bare Mo(110), reaction HfCl4 → HfCl3* + Cl* at a full inhibitor layer of butanal (bound by butanal → C4H7O* + ½ H2; 5.9 per nm²), 1.54 nm² cell, gas at 10 Pa by transition-state theory on r2SCAN+rVV10 (remark: not checked against measurements; a product has no bond to the surface, and might desorb; from a constrained structure, not a true saddle; includes a rearrangement of the surface; the top may be a constrained point on the way into the layer; with estimated vibrations) => decadic logarithm of the reverse reaction rate constant, k in s⁻¹, at 250 °C 2.7
clean W(110), reaction Mo(CO)6 → Mo(CO)5* + CO*, A = 1.13 nm², P = 10 Pa by transition-state theory on r2SCAN+rVV10 (remark: this method missed its lab check on sticking probabilities; from a constrained structure, not a true saddle; with estimated vibrations) => decadic logarithm of the reverse reaction rate constant, k in s⁻¹, at 250 °C 6.7, log10 of the fraction of impinging molecules that react at 250 °C 0.0
a-HfO₂ (6.7 OH/nm²), reaction O-H* + Ru(tmm)(CO)3 → O-Ru(CO)3(tmm·H)* (Ru(tmm)(CO)3 = tricarbonyl(trimethylenemethane)ruthenium) at a full inhibitor layer of trimethoxy(propyl)silane (bound by Si(nPr)(OMe)3 + H* → SiC5H13O2* + CH4O; 2.5 per nm²), less one molecule per cell,, A = 1.19 nm², P = 10 Pa by transition-state theory on optB88-vdW//r2SCAN+rVV10 (remark: not checked against measurements; one patch of a glass that a learned potential made; other bonds change too; with estimated vibrations) => decadic logarithm of the reverse reaction rate constant, k in s⁻¹, at 250 °C -1.2
clean Cu(111), reaction HfCp(NMe2)3 → C11H22HfN3* + H* (by C-H scission; HfCp(NMe2)3 = (cyclopentadienyl)tris(dimethylamido)hafnium) at a full inhibitor layer of acetic acid (bound by AcOH → C2H3O2* + ½ H2; 6.7 per nm²), less one molecule per cell,, A = 1.48 nm², P = 10 Pa by transition-state theory on r2SCAN+rVV10 (remark: not checked against measurements; a product has no bond to the surface, and might desorb; an unconfirmed saddle; with estimated vibrations) => decadic logarithm of the reverse reaction rate constant, k in s⁻¹, at 250 °C 9.9
bare TiN(100), reaction MoCl5 → MoCl4* + Cl* at a full inhibitor layer of pivalic acid (bound by tBuCOOH → C5H9O2* + ½ H2; 3.9 per nm²), 1.78 nm² cell, gas at 10 Pa by transition-state theory on r2SCAN+rVV10 (remark: not checked against measurements; a product has no bond to the surface, and might desorb; an unconfirmed saddle; each molecule is taken to wait as the bound ion; the reference layer relaxed to a lower form; with estimated vibrations) => decadic logarithm of the reverse reaction rate constant, k in s⁻¹, at 400 °C -0.5
clean Ru(0001), reaction RuO4 → RuO3* + O* at a full inhibitor layer of (dimethylamino)trimethylsilane (bound by SiMe3(NMe2) → SiC5H14N* + ½ H2; 1.9 per nm²), A = 1.57 nm², P = 10 Pa by transition-state theory on rev-vdW-DF2//r2SCAN+rVV10 (remark: not checked against measurements; from a constrained structure, not a true saddle; its electronic state is in doubt; the inhibitors move aside, over an unknown barrier; with estimated vibrations) => decadic logarithm of the reverse reaction rate constant, k in s⁻¹, at 250 °C 10.8
a-Al₂O₃ (7.2 OH/nm²), reaction OH* + pyrrole → NC4H4* + H2O, A = 1.11 nm², P = 10 Pa by transition-state theory on HSE06-D3(BJ)//r2SCAN+rVV10 (remark: r2SCAN+rVV10 missed its lab check on sticking probabilities; one patch of a glass that a learned potential made; other bonds change too; the slab has a lower form) => decadic logarithm of the reverse reaction rate constant, k in s⁻¹, at 250 °C 12.1, log10 of the fraction of impinging molecules that react at 250 °C -9.5
a-Ta₂O₅ (4.7 OH/nm²), reaction O-H* + Hf(MeCp)2Me(OMe) → O-Hf(MeCp)2(OMe)* + CH4 (Hf(MeCp)2Me(OMe) = methoxo(methyl)bis(methylcyclopentadienyl)hafnium), A = 1.27 nm², P = 10 Pa by transition-state theory on optB88-vdW//r2SCAN+rVV10 (remark: r2SCAN+rVV10 missed its lab check on sticking probabilities; one patch of a glass that a learned potential made; the slab has a lower form) => decadic logarithm of the reverse reaction rate constant, k in s⁻¹, at 250 °C -8.1, log10 of the fraction of impinging molecules that react at 250 °C 0.0
a-SiO₂ (4.1 OH/nm²), reaction SiMe(NMe2)3 → SiC7H21N3(H)* (in which the surface's O-H bond parts, with what it took from the surface in brackets; SiMe(NMe2)3 = tris(dimethylamino)(methyl)silane), A = 1.45 nm², P = 10 Pa by transition-state theory on rev-vdW-DF2//r2SCAN+rVV10 (remark: this method missed its lab check on sticking probabilities; one patch of a glass that a learned potential made; the reference surface relaxed to a lower form; the slab has a lower form) => decadic logarithm of the reverse reaction rate constant, k in s⁻¹, at 250 °C 9.6
amorphous Si₃N₄ surface with 4.3 NH₂ nm⁻² and 4.3 NH nm⁻², reaction N-H* + Ru(EtCp)(dmpd) → N-Ru(EtCp)* + Hdmpd (Ru(EtCp)(dmpd) = (2,4-dimethylpentadienyl)(ethylcyclopentadienyl)ruthenium) at a full inhibitor layer of butanal (bound by butanal → C4H8O*; 0.9 per nm²), A = 1.16 nm², P = 10 Pa by transition-state theory on HSE06-D3(BJ)//r2SCAN+rVV10 (remark: not checked against measurements; from a constrained structure, not a true saddle; its edge-sharing tetrahedra may be unusually reactive; one patch of a glass that a learned potential made; the slab has a lower form; with estimated vibrations) => decadic logarithm of the reverse reaction rate constant, k in s⁻¹, at 250 °C 6.2, log10 of the fraction of impinging molecules that react at 250 °C -11.1
bare C54-TiSi2(001), reaction EtOH → OEt* + H* (by O-H scission; EtOH = ethanol), 1.57 nm² cell, gas at 10 Pa by transition-state theory on r2SCAN+rVV10 (remark: this method missed its lab check on sticking probabilities; other bonds change too; the slab has a lower form) => decadic logarithm of the reverse reaction rate constant, k in s⁻¹, at 250 °C 1.4